Compound	System	Method	IAO partial charge of the central Ge [e]	Intrinsic atomic orbital (IAO) charge of the departing germanium [e]
second intermediate in the aqueous cleavage of the Ge-Ge bond of Ge(OH)F2-GeH3 (a cluster model of germanium) by OH⁻	3 further explicit waters, etchant at 1 mol/L, associative path; at this point: with the bond broken and a new group on the center	ωB97M-V/SMD//B3LYP-D4	1.89	-0.34